We ran r²SCAN on Ba₅Ga₅Pb in #187 and found that its calculated band-gap energy (incl. SOC) is 0.00 eV.

When BiCY₃ in #221 is calculated with r²SCAN, the partial DOS of Y 4d states at EF per eV and Y atom is 0.82, the partial DOS of C 2p states at EF per eV and C atom is 0.12, the partial DOS of Bi 6s states at EF per eV and Bi atom is 0.046 and the partial DOS of Bi 6p states at EF per eV and Bi atom is 0.080.

We ran r²SCAN on Rh₂S₉Ti₄ in #165 and found that its DOS at the Fermi level is 0.45 per eV per atom.

When Sc5TiZn6 in Cmmm is calculated with r²SCAN, the NN Ti–Zn separation is 2.81 angstrom and the NN Sc–Zn separation is 2.82 angstrom.

We ran r²SCAN on YGeS in I4/mmm and found that its G is 56.2 GPa, its Young modulus is 139 GPa, its Poisson's ratio ν is 0.23, its calculated density is 5.11 g/cm³, its bulk modulus is 85.6 GPa and its universal anisotropic index is 0.56.

When C₄FeSc₃ in #71 is calculated with r²SCAN, the electric field gradient Vzz at Fe is 3.22 ×10²¹ V/m², the (Vxx − Vyy)/Vzz at the Fe site is 0.46, the electric field gradient Vzz at C is 1.15 ×10²¹ V/m² and the (Vxx − Vyy)/Vzz at the C site is 0.79.

When Ba3Au2Bi2 in C2/m is calculated with r2SCAN+rVV10, the interband imaginary permittivity ε″ at 0.5 eV is 13, the interband imaginary permittivity ε″ at 0.75 eV is 6.0, the interband imaginary permittivity ε″ at 1 eV is 10, the interband imaginary permittivity ε″ at 1.25 eV is 11, the interband imaginary permittivity ε″ at 1.5 eV is 9.4 and the interband imaginary permittivity ε″ at 2 eV is 9.0.

When La3GdO4Cl4 in Pmm2 is calculated with r2SCAN shifted to the HSE06 gap, the refractive index for 589 nm light polarised parallel to the a-axis is 2.01, the b-axis refractive index at 589 nm is 2.01 and the c-axis refractive index at 589 nm is 1.97.